Computed values

At the LDA level, I replacing Te (I_{Te}) (next to 3 Sc) in ScSbSeTe2 (space group R3m, no. 160) (site fraction 1/14) (remark: doubtful) shows an average DOS within approximately ±0.4 eV of the Fermi level of 0.177 states/eV per atom.

At the r²SCAN+SOC level, W3Ge2Si4 (space group C2/m) shows an average DOS within approximately ±0.4 eV of the Fermi level of 0.151 states/eV per atom.

At the PBE+rVV10L level, Li6SiWS8 (space group P-42m, no. 111) (remark: doubtful: the average over energy may be far from the value at the Fermi level itself, and can even change the other way) shows an average DOS within approximately ±0.4 eV of the Fermi level of 0.487 states/eV per atom.

At the r2SCAN level, O replacing C (O_{C}) in hexagonal tungsten carbide (site fraction 1/18) shows an average DOS within approximately ±0.4 eV of the Fermi level of 0.098 states/eV per atom.

At the PBE level, a neutral Ga-on-Ti antisite (Ga_{Ti}) (site 1 of 2) in PbGaTi6 (space group P-6m2, no. 187) (24-atom host supercell) shows an average DOS within approximately ±0.4 eV of the Fermi level of 1.200 states/eV per atom.

At the r2SCAN level, Al replacing In (Al_{In}) in In2Pt (space group Fm-3m, no. 225) (site fraction 1/16) shows an average DOS within approximately ±0.4 eV of the Fermi level of 0.404 states/eV per atom.

According to r2SCAN, Au replacing Pt (Au_{Pt}) (next to 6 Cu and 6 Pt) in Al2Cu3Pt5 (space group C2/m, no. 12) (site fraction 1/15) has an average DOS within approximately ±0.4 eV of the Fermi level of 0.449 states/eV per atom.

According to LDA, Ge replacing Al (Ge_{Al}) (next to 3 Ni) in Al4CuNi (space group P3m1, no. 156) (site fraction 1/16) has an average DOS within approximately ±0.4 eV of the Fermi level of 0.381 states/eV per atom.

At the PBE level, Zr substituting for Hf in Hf2Ge (space group I4/mcm) (25% Zr) shows an average DOS within approximately ±0.4 eV of the Fermi level of 0.461 states/eV per atom.

At the SCAN level, a neutral Si vacancy (V_{Si}) in MnP-type platinum silicide (32-atom host supercell) shows an average DOS within approximately ±0.4 eV of the Fermi level of 0.216 states/eV per atom.

According to rev-vdW-DF2, TaSi2C3 (space group P3m1, no. 156) has an average DOS within approximately ±0.4 eV of the Fermi level of 0.204 states/eV per atom.

At the PBE+D3(BJ) level, the neutral Nb self-interstitial (Nb_{i}) in NbTaPdS6 (space group Cm, no. 8) (27-atom host supercell) shows an average DOS within approximately ±0.4 eV of the Fermi level of 0.311 states/eV per atom.

At the r2SCAN level, the neutral C interstitial (C_{i}) in MoN (molybdenum mononitride) (space group P6_3/mmc, no. 194) (32-atom host supercell) shows an average DOS within approximately ±0.4 eV of the Fermi level of 0.348 states/eV per atom.

According to LDA, Sn replacing Nb (Sn_{Nb}) in Mo2Nb (space group P-3m1, no. 164) (biaxial ε∥ = +2.4% in (0001) ({111} in cubic indices), 11.1% Sn) has an average DOS within approximately ±0.4 eV of the Fermi level of 0.635 states/eV per atom.

According to PBEsol, Te replacing S (Te_{S}) (site 4 of 4) in MoW2TaS8 (space group P-6m2, no. 187) (site fraction 1/24) has an average DOS within approximately ±0.4 eV of the Fermi level of 0.189 states/eV per atom.

At the vdW-DF-cx level, a neutral S-on-W antisite (S_{W}) in WNbS2Se2 (space group P3m1, no. 156) (24-atom host supercell) shows an average DOS within approximately ±0.4 eV of the Fermi level of 0.548 states/eV per atom.

At the PBEsol level, a neutral Sc vacancy (V_{Sc}) in rock-salt scandium mononitride (space group Fm-3m, no. 225) (32-atom host supercell) shows an average DOS within approximately ±0.4 eV of the Fermi level of 0.255 states/eV per atom.

At the r2SCAN level, B2 HgLi shows an average DOS within approximately ±0.4 eV of the Fermi level of 0.306 states/eV per atom.

At the PBEsol level, Sn substituting for Ti in TiSe (space group Pnma) (25% Sn) shows an average DOS within approximately ±0.4 eV of the Fermi level of 0.673 states/eV per atom.

According to GFN1-xTB (tight binding), Si3CGe2 (space group Imm2) has an average DOS within approximately ±0.4 eV of the Fermi level of 0.073 states/eV per atom.

At the PBE level, a (110)-oriented surface of ZrGeSi (space group F222, no. 22) (4.4 Å thick) shows an average DOS within approximately ±0.4 eV of the Fermi level of 0.627 states/eV per atom.

According to PBEsol, the neutral B self-interstitial (B_{i}) in ScMgB4 (space group Pmmm, no. 47) (24-atom host supercell) has an average DOS within approximately ±0.4 eV of the Fermi level of 0.200 states/eV per atom.

At the PBEsol level, Pt replacing Ni (Pt_{Ni}) (next to 3 In and 6 Th) in InNiTh (space group P-62m, no. 189) (11.1% Pt-doped) shows an average DOS within approximately ±0.4 eV of the Fermi level of 0.614 states/eV per atom.

According to PBE, Mo3CrC2N2 (space group P-6m2, no. 187) has an average DOS within approximately ±0.4 eV of the Fermi level of 0.400 states/eV per atom.